Simulation summary

1. F2Mn2OSr2Te2 (I4/mmm), uniaxially strained by -1.5% along [110], zero transverse strain: DFT (PBEsol) lowest optical phonon at the zone centre (negative if imaginary) 65.80 cm⁻¹
2. GeNi2PdSi2 (P4mm), same cell size and shape as PtPdNi2Si2: HSE06 hybrid DFT density of states within about 0.2 eV of the Fermi level 0.302 states/eV per atom
3. Mg3S4Sn (P4/mmm), [100]–[001] shear strain: +3.6%: r2SCAN-L calculated band gap 0.00 eV
4. MnNbTa (Imma), same cell size and shape as TaVMn: r2SCAN meta-GGA density of states within about 0.2 eV of the Fermi level 0.911 states/eV per atom